- gaseous SnCl(NH2), name: amidochlorotin: ωB97M-V//ωB97X-D3(BJ) Sn 5s share of the orbital emptied by vertical ionization 34 %, Cl 3p share of the orbital emptied by vertical ionization 27 %, Sn 5p share of the orbital emptied by vertical ionization 24 %, N 2p share of the orbital emptied by vertical ionization 9 %, root-mean-square radius of the orbital emptied by vertical ionization 2.0 Å
- gaseous SnCl2I, name: dichloroiodotin: ωB97M-V//ωB97X-D3(BJ) Sn 5s share of the orbital emptied by vertical ionization 24 %, Cl 3p share of the orbital emptied by vertical ionization 24 %, Sn 5p share of the orbital emptied by vertical ionization 24 %, I 5p share of the orbital emptied by vertical ionization 24 %, root-mean-square radius of the orbital emptied by vertical ionization 2.3 Å